First-principles data

[r2SCAN] Mg at the Σ3 symmetric tilt boundary with (112) boundary plane and [1-10] tilt axis in fcc Cu, 1 solute atom per 0.63 nm² (remark: this method missed its lab check): energy change on moving the solute from a substitutional site in bulk Cu to the most stable segregation site = -0.33 eV